dipotassium dodecahydrododecaborate (Fm-3) was studied in diffusion Monte Carlo on cohesion (with LDA's fixed nodes, against r2SCAN+rVV10), where its DMC correction to the cohesive energy equals -0.10 eV per atom.